DFT results

r2SCAN+rVV10 predicts that amorphous In56Sn26Si18 oxide (remark: a learned potential made the glass; this method failed its lab check; its conductivities tend to be low) has a Allen-Feldman thermal conductivity at 300 K of 0.700 W/(m K) and a thermal diffusivity at 300 K of 0.296 mm²/s.

r2SCAN+rVV10 gives a-Al₀.₃₈Zr₀.₂₄Ta₀.₂₁Nb₀.₁₇O₂ (remark: a learned potential made the glass; this method failed its lab check; its conductivities tend to be low) a Allen-Feldman thermal conductivity at 300 K of 0.907 W/(m K) and a thermal diffusivity at 300 K of 0.374 mm²/s.

r2SCAN+rVV10 gives amorphous Ti68Nb18Al14 oxide (remark: a learned potential made the glass; this method failed its lab check; its conductivities tend to be low) a Allen-Feldman thermal conductivity at 300 K of 1.13 W/(m K) and a thermal diffusivity at 300 K of 0.442 mm²/s.

r2SCAN+rVV10 predicts that a-In₀.₃₅Sn₀.₃₅Ge₀.₃O₁.₈₂ (remark: a learned potential made the glass; this method failed its lab check; its conductivities tend to be low) has a Allen-Feldman thermal conductivity at 300 K of 0.724 W/(m K) and a thermal diffusivity at 300 K of 0.302 mm²/s.

r2SCAN+rVV10 gives amorphous zirconium hafnium oxide (Hf/(Zr+Hf) = 0.15) (remark: a learned potential made the glass; this method failed its lab check; its conductivities tend to be low) a Allen-Feldman thermal conductivity at 300 K of 0.996 W/(m K) and a thermal diffusivity at 300 K of 0.394 mm²/s.

r2SCAN+rVV10 gives a-Al₀.₈Zr₀.₂O₁.₆ (remark: a learned potential made the glass; this method failed its lab check; its conductivities tend to be low) a Allen-Feldman thermal conductivity at 300 K of 1.32 W/(m K) and a thermal diffusivity at 300 K of 0.529 mm²/s.

r2SCAN+rVV10 gives a-Ta₀.₅₂Ba₀.₁₉La₀.₁₇Ge₀.₁₂O₁.₉₈ (remark: a learned potential made the glass; this method failed its lab check; its conductivities tend to be low) a Allen-Feldman thermal conductivity at 300 K of 0.589 W/(m K) and a thermal diffusivity at 300 K of 0.278 mm²/s.

r2SCAN+rVV10 gives amorphous Si95Sr5 oxynitride with 93% N (remark: a learned potential made the glass; this method failed its lab check; its conductivities tend to be low) a Allen-Feldman thermal conductivity at 300 K of 1.30 W/(m K) and a thermal diffusivity at 300 K of 0.640 mm²/s.

r2SCAN+rVV10 predicts that a-Se₀.₆₆As₀.₂Ge₀.₁₄ (remark: a learned potential made the glass; this method failed its lab check; its conductivities tend to be low) has a Allen-Feldman thermal conductivity at 300 K of 0.140 W/(m K) and a thermal diffusivity at 300 K of 0.109 mm²/s.

r2SCAN+rVV10 gives a-Ta₀.₅₈Bi₀.₃₄Ti₀.₀₈O₂.₁₂ (remark: a learned potential made the glass; this method failed its lab check; its conductivities tend to be low) a Allen-Feldman thermal conductivity at 300 K of 0.593 W/(m K) and a thermal diffusivity at 300 K of 0.275 mm²/s.

r2SCAN+rVV10 gives amorphous Hf56Si29Sc15 oxide (remark: a learned potential made the glass; this method failed its lab check; its conductivities tend to be low) a Allen-Feldman thermal conductivity at 300 K of 0.695 W/(m K) and a thermal diffusivity at 300 K of 0.302 mm²/s.

r2SCAN+rVV10 gives a-Si₀.₇₂Li₀.₂₈O₁.₅₈ (remark: a learned potential made the glass; this method failed its lab check; its conductivities tend to be low) a Allen-Feldman thermal conductivity at 300 K of 0.950 W/(m K) and a thermal diffusivity at 300 K of 0.504 mm²/s.

r2SCAN+rVV10 gives a-Ga₀.₃₂Si₀.₂₈W₀.₂Zn₀.₂O₁.₈₄ (remark: a learned potential made the glass; this method failed its lab check; its conductivities tend to be low) a Allen-Feldman thermal conductivity at 300 K of 0.578 W/(m K) and a thermal diffusivity at 300 K of 0.276 mm²/s.

r2SCAN+rVV10 predicts that a-Ge₀.₄₃Te₀.₂₅Se₀.₂₃As₀.₀₉ (remark: a learned potential made the glass; this method failed its lab check; its conductivities tend to be low) has a Allen-Feldman thermal conductivity at 300 K of 0.168 W/(m K) and a thermal diffusivity at 300 K of 0.122 mm²/s.

r2SCAN+rVV10 gives a-Se₀.₄₅Te₀.₂₈Ge₀.₂₇ (remark: a learned potential made the glass; this method failed its lab check; its conductivities tend to be low) a Allen-Feldman thermal conductivity at 300 K of 0.128 W/(m K) and a thermal diffusivity at 300 K of 0.106 mm²/s.

r2SCAN+rVV10 gives amorphous silicon-nitrogen-hydrogen (30 at.% Si, 39 at.% N and 31 at.% H, ρ = 2.412 g/cm³) (remark: a learned potential made the glass; this method failed its lab check; its conductivities tend to be low) a Allen-Feldman thermal conductivity at 300 K of 0.917 W/(m K) and a thermal diffusivity at 300 K of 0.452 mm²/s.

r2SCAN+rVV10 gives a-S₀.₅₁Ge₀.₂₃As₀.₂In₀.₀₆ (remark: a learned potential made the glass; this method failed its lab check; its conductivities tend to be low) a Allen-Feldman thermal conductivity at 300 K of 0.202 W/(m K) and a thermal diffusivity at 300 K of 0.136 mm²/s.

r2SCAN+rVV10 gives a-La₀.₅₉Al₀.₃₁Hf₀.₁O₁.₅₅ (remark: a learned potential made the glass; this method failed its lab check; its conductivities tend to be low) a Allen-Feldman thermal conductivity at 300 K of 0.719 W/(m K) and a thermal diffusivity at 300 K of 0.336 mm²/s.

r2SCAN+rVV10 gives a-Zn₀.₅₁Al₀.₃₅Ga₀.₀₇Mg₀.₀₇O₁.₂₁ (remark: a learned potential made the glass; this method failed its lab check; its conductivities tend to be low) a Allen-Feldman thermal conductivity at 300 K of 0.855 W/(m K) and a thermal diffusivity at 300 K of 0.336 mm²/s.

r2SCAN+rVV10 gives a-Se₀.₄₈Te₀.₃₉As₀.₁₃ (remark: a learned potential made the glass; this method failed its lab check; its conductivities tend to be low) a Allen-Feldman thermal conductivity at 300 K of 0.143 W/(m K) and a thermal diffusivity at 300 K of 0.115 mm²/s.

r2SCAN+rVV10 gives amorphous silicon-carbon-hydrogen (85 at.% Si, 7 at.% C and 8 at.% H, ρ = 2.114 g/cm³) (remark: a learned potential made the glass; this method failed its lab check; its conductivities tend to be low) a Allen-Feldman thermal conductivity at 300 K of 0.640 W/(m K) and a thermal diffusivity at 300 K of 0.397 mm²/s.

r2SCAN+rVV10 predicts that amorphous Zr83Hf10Al7 oxide (remark: a learned potential made the glass; this method failed its lab check; its conductivities tend to be low) has a Allen-Feldman thermal conductivity at 300 K of 1.02 W/(m K) and a thermal diffusivity at 300 K of 0.408 mm²/s.

r2SCAN+rVV10 predicts that a-Te₀.₄₅Ge₀.₄₄Se₀.₁₁ (remark: a learned potential made the glass; this method failed its lab check; its conductivities tend to be low) has a Allen-Feldman thermal conductivity at 300 K of 0.156 W/(m K) and a thermal diffusivity at 300 K of 0.120 mm²/s.